crystal & symmetry & case & functional & density of states within about 0.4 eV of the Fermi energy [states/eV per atom] & electron spin polarization in an energy window around EF [%] & highest spin magnetic moment among all atomic sites [μ_B] \\
\hline
Fe2O3 & R-3c & Br substituting for O, 1 in 24 & SOGGA & 0.940 & -38.47 & 3.577 \\